formula & space group & case & method & result \\
\hline
silicon(IV) oxide & Ibam, orthorhombic & hydrogen incorporated on the oxygen sublattice (site 1 of 2), on 1 of 36 sublattice sites & HSE06 & cell length a 5.187 Å; unit cell dimension b 10.93 Å; unit-cell parameter c 8.958 Å; average nearest-neighbor distance at the 2-coordinate dopant site 1.822 Å; relative change in mean atomic volume 3.671 % \\
ordered ScAs0.5Sb0.5 & P4/mmm, tetragonal & (110) facet, 14.0 Å thick film & rMS-RPBEl & N(E) within ~0.2 eV of EF 0.099 states/eV per atom \\